crystal  symmetry  case  theory  remark  result
ZrNiGa  P-62m  -  TASK  not checked against measurements; the lattice has imaginary phonons at 295 K in one or more functionals  spin-summed Fermi surface area 12.1 Å⁻²; average carrier speed at the Fermi level 4.71 ×10⁵ m/s; Fermi-level DOS per atom 0.253 states/(eV atom)
Si(001)-(2×1):H  -  reaction SiH4(g) + H* → SiH3* + H2(g) (exchange with a surface group; the two bonds swap partners) at a surface Ge atom next to Ge, 2.36 nm² supercell  r2SCAN+rVV10  not checked against measurements  E_ads before reaction (negative = bound) -0.19 eV; overall reaction energy, from separated reactants to separated products -0.29 eV; energy of the adsorbed products relative to the separated reactants, before desorption -0.30 eV; desorption energy of the gaseous product 0.02 eV
gaseous NbF  -  -  PBE0-D3(BJ)  -  energy of the broken-symmetry triplet relative to the quintet 66.2 kJ/mol
amorphous SiO2 with 4.1 OH per nm²  -  Hf atom (bonded to 4 Cl, and to 2 O of the surface) of intact adsorbed HfCl4, coverage 0.69 per nm²  r2SCAN ΔSCF on r2SCAN+rVV10 geometries  not checked against measurements; one small patch, and a learned potential made the glass; the surface is metastable, as it has a lower form; less sure for a transition metal in a compound  Hf 4f7/2 binding energy shift relative to Hf bonded to 4 Cl in gas-phase HfCl4 -1.27 eV; initial-state contribution to the hafnium 4f7/2 chemical shift from hafnium with 4 bonded chlorine neighbours in HfCl4 vapour -0.53 eV; electronic relaxation part of the hafnium 4f7/2 XPS shift, referenced to Hf attached to 4 Cl in HfCl4 vapour -0.74 eV
amorphous phase of In-Ga-Zn-O with 1:1:4 cation stoichiometry  -  Zn atom (bonded to 4 O at 1.95 to 2.09 Å), sample 4, generated by quenching, no defect introduced  DFT (r2SCAN)  such values missed their lab check; a learned potential made the glass  ⁶⁷Zn NQCC (C_Q) -18.1 MHz; asymmetry parameter η of the electric field gradient tensor 0.71
a free-standing (011) film of 8 cation layers cut from monoclinic (P21/c) ZrO2  -  with 1 HCl taken up on each face per 38 Å² cell  PBEsol on r2SCAN+rVV10 geometries  not checked against measurements; sensitive to the arrangement of H  absolute vacuum-level difference between the two surfaces 0.00 eV
adsorbate-free Si(001)-(2×1) strained biaxially by −1.5% in the surface plane  -  reaction Bi (second layer) + Si (top layer) → Bi (top layer) + Si (second layer) (direct exchange between the top two layers; the two bonded atoms swap places directly, with no adatom or vacancy to help), 2.29 nm² supercell  HSE06-D3(BJ)//r2SCAN+rVV10  not checked against measurements; its electronic state is in doubt  transition-state energy relative to an intermediate 0.67 eV; barrier for the reverse reaction 2.06 eV
polar orthorhombic (Pca21) ZrO2 with Mg on 3.12% of the cation sites and compensating vacancies on 1.56% of the O sites  -  (111) film at 0% biaxial strain, one quasi-random Zr31MgO63 cell, uniform polarization reversal through the tetragonal structure  DFT-PBEsol  the same calculation in r2SCAN+rVV10 missed its lab check; real films switch at far lower fields  forward-switching intrinsic E_c, from the steepest gradient of the energy–polarization path 8.7 MV/cm; intrinsic switching field from the maximum slope of the energy path, backward 7.1 MV/cm